Compound	Symmetry	Functional	Fixed-lattice zero-point renormalisation (ZPR) of the bandgap using r2SCAN phonons [meV]	ΔE_g(300 K) at fixed lattice parameters with r2SCAN phonons [meV]
rubidium magnesium hydride (RbMgH3)	Pm-3m	r2SCAN's harmonic phonons	-448	-475
B3 beryllium telluride	-	r2SCAN's harmonic phonons	-101	-154